RPBE+D3 predicts that zinc-blende GaSb [F-43m] (remark: doubtful) has a Vickers hardness (empirical estimate) of 4.378 GPa, a longitudinal speed of sound in a polycrystal of 4.015 km/s, a transverse speed of sound in a polycrystal of 2.321 km/s and an elastic Debye temperature of 248.1 K. Experiment gives it a Knoop hardness of 4.48 GPa (sphalerite, varies by 0.27 GPa with indenter orientation), a longitudinal speed of sound of 4.3 km/s, a transverse speed of sound of 2.52 km/s and a Debye temperature of 266 K (zincblende, 300 K). SevenNet-l3i5 (machine-learned potential) gives α-tin a Vickers hardness (empirical estimate) of 0.901 GPa, a longitudinal speed of sound in a polycrystal of 2.547 km/s, a transverse speed of sound in a polycrystal of 1.056 km/s and an elastic Debye temperature of 106.9 K. Measurements on it find a Debye temperature of 210 K (gray, calorimetric, low-temperature limit). Measurements on Sn (I41/amd) find a transverse speed of sound of 1670 m/s (298 K, rolled). Measurements on Sn (bct, I41/amd) find a Vickers hardness of 5 kgf/mm² (annealed). Measurements on Sn (phase not stated) find a longitudinal speed of sound of 3.32 km/s (plate (bulk) velocity).